{"formula": "2H-phase WS2 (P63/mmc) with 2.08% Sb-for-S substitution (dopant concentration 7.7×10²⁰ cm⁻³)", "case": "layered bulk crystal, periodic neutral dopants, pristine r2SCAN+rVV10 cell, no SOC", "xc": "r2SCAN on r2SCAN+rVV10 geometries", "remark": "the same calculation in HSE06 missed its lab check", "optical m* for p-type carriers [m_e]": 0.931, "plasma energy Ep without background dielectric screening [eV]": 1.07}
{"formula": "F-43m BP with [C_P] = 1.3×10²¹ cm⁻³ (3.12% of P sites)", "case": "regularly spaced neutral dopants, constrained to the pristine r2SCAN cell, no SO coupling", "xc": "LAK on r2SCAN geometries", "remark": "the same calculation in HSE06 missed its lab check", "optical m* for p-type carriers [m_e]": 0.423, "plasma energy Ep without background dielectric screening [eV]": 2.09}
{"formula": "2H-phase WSe2 (P63/mmc) with 1% Sb-for-Se substitution (dopant concentration 3.2×10²⁰ cm⁻³)", "case": "layered bulk crystal, periodic neutral dopants, pristine r2SCAN+rVV10 cell, no SOC", "xc": "LAK on r2SCAN+rVV10 geometries", "remark": "the same calculation in HSE06 missed its lab check; the sampled k-points may miss some valleys", "optical m* for p-type carriers [m_e]": 0.883, "plasma energy Ep without background dielectric screening [eV]": 0.709}
{"formula": "F-43m AlAs host with magnesium incorporated at 3.12% of the aluminum lattice positions (6.8×10²⁰ cm⁻³)", "case": "regularly spaced neutral dopants, constrained to the pristine r2SCAN cell, no SO coupling", "xc": "r²SCAN", "remark": "the same calculation in HSE06 missed its lab check", "optical m* for p-type carriers [m_e]": 0.581, "plasma energy Ep without background dielectric screening [eV]": 1.27}
{"formula": "F-43m GaP host with carbon incorporated at 3.12% of the phosphorus lattice positions (7.7×10²⁰ cm⁻³)", "case": "regularly spaced neutral dopants, constrained to the pristine r2SCAN cell, no SO coupling", "xc": "TASK on r2SCAN geometries", "remark": "the same calculation in HSE06 missed its lab check", "optical m* for p-type carriers [m_e]": 0.446, "plasma energy Ep without background dielectric screening [eV]": 1.54}